crystal  system  theory  remark  result
4H-SiC (P63mc) with Tl on 1.56% of the C sites (7.6×10²⁰ cm⁻³)  periodic array of neutral dopants, site beside 4 Si (hexagonal), at the undoped r2SCAN lattice, site symmetry 3m, no spin-orbit coupling  LAK on r2SCAN geometries  not checked against measurements; another form is close in energy, and other methods may prefer it  theoretical mean energy of the second-lowest minority-spin in-gap impurity band relative to the VBM 1.97 eV; theoretical bottom of the second-lowest minority-spin impurity band in the forbidden gap, referenced to the valence band top 1.70 eV; theoretical top of the second-lowest minority-spin impurity band in the band gap, measured from the valence-band maximum 2.19 eV; band filling of the second-lowest minority-channel impurity band inside the gap 50 %; fraction on Tl of the second-lowest minority-spin impurity band in the band gap 32 %; share of the second-lowest minority-spin intragap impurity band carried by the host atoms adjacent to the Tl dopant 27 %
cubic BN (F-43m) with Cd/(Cd+B) = 6.25% (5.3×10²¹ cm⁻³)  periodic dopants in the neutral charge state, lattice vectors of the r2SCAN-relaxed undoped host, spin-orbit effects omitted  HSE06 on r2SCAN geometries  not checked against measurements; its carriers are neither clearly free nor bound; the valence band edge is ill-defined  theoretical mean energy of the second-lowest minority-spin in-gap impurity band relative to the VBM 0.84 eV; theoretical bottom of the second-lowest minority-spin impurity band in the forbidden gap, referenced to the valence band top 0.65 eV; theoretical top of the second-lowest minority-spin impurity band in the band gap, measured from the valence-band maximum 1.21 eV; band filling of the second-lowest minority-channel impurity band inside the gap 52 %; fraction on Cd of the second-lowest minority-spin impurity band in the band gap 21 %; share of the second-lowest minority-spin intragap impurity band carried by the host atoms adjacent to the Cd dopant 44 %